DFT results

Formula  Symmetry  Case  Functional  Density of states within about 0.2 eV of the Fermi level [states/eV per atom]
Ag4Al5  P-1  (100) surface, 16.1 Å film  r2SCAN  0.284